Calculated properties

Compound; Space group; Case; Method; Remark; Result
beta-gallium oxide; -; (V_Ga–S_O) defect complex, on the Ga site with 4 O neighbours at a mean 1.84 Å and the O site with 3 Ga neighbours at a mean 1.91 Å, net spin 1 μB at charge -2 and 0 μB at charge -3; HISS; "one charge is never the lowest (negative U); the host also self-traps holes; such values missed their lab check"; full width at half maximum of the emission band at 0 K for hole capture at charge -3 0.52 eV
aluminum nitride; -; (H_i–Zn_Al) defect complex, net spin 1 μB at charge +1 and 0 μB at charge 0; DD-r²SCAN; such values missed their lab check; photoluminescence linewidth at 0 K for recombination of a conduction-band electron with the defect in charge state +1 0.53 eV
beta-Si3N4; P63/m; C on N's site next to a vacancy of N, on the N site with 3 Si neighbours at a mean 1.73 Å and the N site with 3 Si neighbours at a mean 1.74 Å, net spin 0 μB at charge 0 and 1 μB at charge -1; r2SCAN; such values missed their lab check; full width at half maximum of the emission band at 0 K for hole capture at charge -1 0.46 eV
gallium arsenide; -; Ru_i defect, net spin 1 μB at charge +1 and 2 μB at charge 0; HISS; such values missed their lab check; "photoluminescence linewidth at 0 K for recombination of a conduction-band electron with the defect in charge state +1 0.13 eV; full width at half maximum of the emission band at 0 K for hole capture at charge 0 0.13 eV"
α-alumina; R-3c, no. 167; Ag_Al defect, net spin 0 μB at charge +2 and 1 μB at charge +1; HSE06; such values missed their lab check; photoluminescence linewidth at 0 K for recombination of a conduction-band electron with the defect in charge state +2 0.71 eV
4H-silicon carbide; -; (V_C–Al_Si) defect complex, on the hexagonal site of C and the quasi-cubic site of Si, net spin 1 μB at charge 0 and 0 μB at charge -1; r2SCAN; "the spin is unsure; such values missed their lab check"; full width at half maximum of the emission band at 0 K for hole capture at charge -1 0.41 eV
monoclinic ZrO2; P21/c; Ti on Zr's site, net spin 0 μB at charge 0 and 1 μB at charge -1; DD-r²SCAN; such values missed their lab check; photoluminescence linewidth at 0 K for recombination of a conduction-band electron with the defect in charge state 0 0.62 eV
A-lanthanum oxide; -; Sn_La defect, net spin 1 μB at charge 0 and 0 μB at charge -1; HSE06; "one charge is never the lowest (negative U); such values missed their lab check"; photoluminescence linewidth at 0 K for recombination of a conduction-band electron with the defect in charge state 0 0.53 eV
IGZO; P2/m, no. 10; (V_Ga–Sn_Ga) defect complex, with its cations ordered, net spin 1 μB at charge +1 and 2 μB at charge 0, in a metastable form at charge +1; HISS; "may be a broken-symmetry spin state; one charge is never the lowest (negative U); the spin is unsure; such values missed their lab check"; photoluminescence linewidth at 0 K for recombination of a conduction-band electron with the defect in charge state +1 0.51 eV
gallium nitride; -; (Be_i–Li_Ga) defect complex, net spin 1 μB at charge +1 and 0 μB at charge 0; HISS; "it has rearranged away from the named sites; the same atoms are lower as another defect; such values missed their lab check"; photoluminescence linewidth at 0 K for recombination of a conduction-band electron with the defect in charge state +1 0.46 eV
HZO; Pc, no. 7; (H_i–C_O) defect complex, on the O site with 2 Hf + 2 Zr neighbours at a mean 2.19 Å, net spin 1 μB at charge -2 and 0 μB at charge -3, in a metastable form at charge -2; r2SCAN; "one charge is never the lowest (negative U); such values missed their lab check"; photoluminescence linewidth at 0 K for recombination of a conduction-band electron with the defect in charge state -2 0.49 eV
silicon; -; Ir_Si defect, net spin 1 μB at charge 0 and 0 μB at charge -1; DD-r²SCAN; such values missed their lab check; full width at half maximum of the emission band at 0 K for hole capture at charge -1 0.11 eV
cubic diamond (carbon); -; (H_i–N_C) defect complex, net spin 1 μB at charge +1 and 0 μB at charge 0; HISS; such values missed their lab check; photoluminescence linewidth at 0 K for recombination of a conduction-band electron with the defect in charge state +1 0.71 eV
gallium antimonide; -; Ni_Ga defect, net spin 2 μB at charge -1 and 1 μB at charge -2; HISS; such values missed their lab check; "photoluminescence linewidth at 0 K for recombination of a conduction-band electron with the defect in charge state -1 0.09 eV; full width at half maximum of the emission band at 0 K for hole capture at charge -2 0.09 eV"
HfO2; Pca21; N on O's site, on the O site with 3 Hf neighbours at a mean 2.10 Å, net spin 1 μB at charge +2 and 0 μB at charge +1, in a metastable form at charge +2; HISS; such values missed their lab check; photoluminescence linewidth at 0 K for recombination of a conduction-band electron with the defect in charge state +2 0.58 eV
rhombohedral AlLaO₃; R3̄c; Bi-for-Al substitution, spin state with total moment 1 μB for defect charge +1 and 0 μB for defect charge 0; DD-r²SCAN; "one charge is never the lowest (negative U); such values missed their lab check"; "photoluminescence linewidth at 0 K for recombination of a conduction-band electron with the defect in charge state +1 0.45 eV; full width at half maximum of the emission band at 0 K for hole capture at charge 0 0.50 eV"
α-quartz silica; -; (V_O–Zr_Si) defect complex, net spin 0 μB at charge 0 and 1 μB at charge -1; HISS; such values missed their lab check; full width at half maximum of the emission band at 0 K for hole capture at charge -1 0.62 eV
hafnon (hafnium silicate); -; Mn_Hf defect, net spin 4 μB at charge -1 and 5 μB at charge -2; DD-r²SCAN; such values missed their lab check; "photoluminescence linewidth at 0 K for recombination of a conduction-band electron with the defect in charge state -1 0.64 eV; full width at half maximum of the emission band at 0 K for hole capture at charge -2 0.53 eV"
CuAu-I ordered InGaAs2; -; Ta_Ga defect, net spin 0 μB at charge +2 and 1 μB at charge +1; HISS; such values missed their lab check; photoluminescence linewidth at 0 K for recombination of a conduction-band electron with the defect in charge state +2 0.14 eV
boron nitride; F-43m, no. 216; Ni_B defect, net spin 3 μB at charge 0 and 2 μB at charge -1; DD-r²SCAN; such values missed their lab check; "photoluminescence linewidth at 0 K for recombination of a conduction-band electron with the defect in charge state 0 0.53 eV; full width at half maximum of the emission band at 0 K for hole capture at charge -1 0.51 eV"
wurtzite ZnO; P63mc; Si on Zn's site next to a vacancy of O, net spin 1 μB at charge +3 and 0 μB at charge +2; DD-r²SCAN; "one charge is never the lowest (negative U); the pair isn't bound at some charges; such values missed their lab check"; "photoluminescence linewidth at 0 K for recombination of a conduction-band electron with the defect in charge state +3 0.34 eV; full width at half maximum of the emission band at 0 K for hole capture at charge +2 0.42 eV"
MgO; Fm-3m; Os on Mg's site, net spin 3 μB at charge +3 and 2 μB at charge +2; r2SCAN; such values missed their lab check; photoluminescence linewidth at 0 K for recombination of a conduction-band electron with the defect in charge state +3 0.67 eV
zinc telluride; -; Sn_Zn defect, net spin 0 μB at charge +2 and 1 μB at charge +1; r2SCAN; such values missed their lab check; photoluminescence linewidth at 0 K for recombination of a conduction-band electron with the defect in charge state +2 0.17 eV
cubic boron arsenide; F-43m, no. 216; Sb_B defect, net spin 0 μB at charge +2 and 1 μB at charge +1; DD-r²SCAN; such values missed their lab check; "photoluminescence linewidth at 0 K for recombination of a conduction-band electron with the defect in charge state +2 0.12 eV; full width at half maximum of the emission band at 0 K for hole capture at charge +1 0.13 eV"
zircon-type ZrSiO4; -; V_Si defect, net spin 1 μB at charge -1 and 0 μB at charge -2, in a metastable form at charge -1; HSE06; "one charge is never the lowest (negative U); such values missed their lab check"; "photoluminescence linewidth at 0 K for recombination of a conduction-band electron with the defect in charge state -1 0.53 eV; full width at half maximum of the emission band at 0 K for hole capture at charge -2 0.56 eV"
zinc-blende SiGe; F-43m; vacancy of Si next to interstitial O, an ordered alloy, net spin 0 μB at charge 0 and 1 μB at charge -1; r2SCAN; "the same atoms are lower as another defect; such values missed their lab check"; "photoluminescence linewidth at 0 K for recombination of a conduction-band electron with the defect in charge state 0 0.09 eV; full width at half maximum of the emission band at 0 K for hole capture at charge -1 0.07 eV"
sinoite (disilicon dinitride oxide); -; N_O defect, net spin 1 μB at charge 0 and 0 μB at charge -1; r2SCAN; such values missed their lab check; photoluminescence linewidth at 0 K for recombination of a conduction-band electron with the defect in charge state 0 0.64 eV
rutile (titanium dioxide); -; W_Ti defect, net spin 0 μB at charge +2 and 1 μB at charge +1; DD-r²SCAN; "depends on the cell's size; the host also self-traps holes; such values missed their lab check"; full width at half maximum of the emission band at 0 K for hole capture at charge +1 0.50 eV